DFT results

With DFT (LDA), we obtain for PbO (space group P63mc) (remark: doubtful: it includes the strain energy of another functional's geometry) a relative energy E_rel (reference: Cmce structure) of 171.9 meV atom⁻¹.
Calculations on Bi (space group C2/m) with WC (remark: doubtful: it includes the strain energy of another functional's geometry) yield a relative energy E_rel (reference: Cmce structure) of -14.00 meV atom⁻¹.